First-principles data

Within r2SCAN+rVV10, Bi2ZnTiO6 [Cm] is found to have a cell volume per atom of 13.5 Å3/atom. Within r2SCAN+rVV10, trigonal Mg₂Al₂Po₅ [P-3m1] is found to have a modulus of rigidity (G) of 15.1 GPa, a Young's modulus (Y) of 38.7 GPa, a Poisson's ratio ν of 0.28, a D_calc of 6.49 g/cm³, a hydrostatic bulk modulus of 29.2 GPa and a universal elastic anisotropy (A_U) of 0.52. Within DFT (r2SCAN), orthorhombic Sc₃GaN [Cmcm] is found to have a logarithmic volume derivative of the magnetic moment of -0.27 and a hydrostatic bulk modulus of 107 GPa. Within DFT (r2SCAN), hexagonal HfIrAl [P-62m] is found to have an average interband ε₂ between 800 and 2500 nm of 29.